We ran transition-state theory on rev-vdW-DF2//r2SCAN+rVV10 (no better than guessing on published processes) on the initial uptake of bis(ethylbenzene)molybdenum after the inhibitor ethanol (100 Pa; a layer with a one-molecule gap in each cell wherever it stays) on bare TiN(100) versus amorphous SiO2 with 4.1 OH per nm² (precursor at 10 Pa) (remark: this method missed its lab check on sticking probabilities; first steps on ideal surfaces, not a film's selectivity; one patch of a glass that a learned potential made; the limits are for a further step that takes 1 s or no time; the slab has a lower form; this approach missed its lab check on selectivity; uptake on SiO2 is rough; uptake on TiN(100) is rough) and found that its lower limit of log10 of the uptake rate on TiN(100) over that on SiO2 (150 °C) is -22.3, its lower limit of log10 of the uptake rate on TiN(100) over that on SiO2 (250 °C) is -18.0, its lower limit of log10 of the uptake rate on TiN(100) over that on SiO2 (350 °C) is -15.1, its upper limit of log10 of the uptake rate on TiN(100) over that on SiO2 (150 °C) is -19.9, its upper limit of log10 of the uptake rate on TiN(100) over that on SiO2 (250 °C) is -13.5 and its upper limit of log10 of the uptake rate on TiN(100) over that on SiO2 (350 °C) is -9.1.